{"compound": "Bi₂MoO₆", "space_group": "#64", "system": "positive charge carriers (holes)", "method": "r²SCAN with spin–orbit coupling", "remark": "The undoped crystal's own electrons and holes change the coefficient by 10 μV/K or more up to 10¹⁹ per cm³ at 600 K and up to 10²⁰ at 900 K, and the second set's often at heavier doping and lower temperature too. Those values, of which some even have their sign reversed, hang on the gap, and on giving electrons and holes the same relaxation time. r2SCAN usually makes a gap too narrow. HSE06 gives these bands a gap of 1.02 eV", "Seebeck coefficient at 300 K (doping 1e+18 per cm³) [μV/K]": 740, "Seebeck coefficient at 300 K (doping 1e+19 per cm³) [μV/K]": 543, "Seebeck coefficient at 300 K (doping 1e+20 per cm³) [μV/K]": 346, "Seebeck coefficient at 300 K (doping 1e+21 per cm³) [μV/K]": 157}